{"formula": "Ca2Al2Se5", "sg": "P-3m1", "case": "at 300 K", "xc": "r2SCAN+rVV10", "median phonon group velocity (heat-carrying modes, κ_max direction) [km s⁻¹]": 1.7, "median heat-carrier lifetime in the most thermally conductive direction [ps]": 17}